Calculated properties

silicon (Si), interstitial carbon atom, charge 0, C2v symmetry, local vibrational mode: the 2nd highest of 2, mainly a stretch of Si-C by DFT-r2SCAN -> ¹²C→¹³C isotope shift of the harmonic frequency for the defect's C atom -26.8 cm^-1, harmonic frequency shift on substituting ³⁰Si for ²⁸Si at a neighboring site 1.73 Å from the defect C atom -7.9 cm^-1
4H-silicon carbide (#186), carbon on the silicon site next to silicon on the carbon site, 4H polytype, charge 0, Cs symmetry, local vibrational mode: the 3rd highest of 4, in a phonon gap by DFT-r2SCAN (remark: its lab check passed, but had no case like this) -> ¹²C→¹³C isotope shift of the harmonic frequency for the defect's C atom -3.1 cm^-1
monoclinic HfO2 (P21/c), N on O's site next to Ti on Hf's site, charge +3, at a 3-fold site of O, C1 symmetry, local vibrational mode: the only one by DFT-r2SCAN (remark: its lab check passed, but had no case like this; the structure may be metastable in r2SCAN) -> change in harmonic vibrational frequency on ¹⁵N labelling of the ¹⁴N atom of the defect -17.3 cm^-1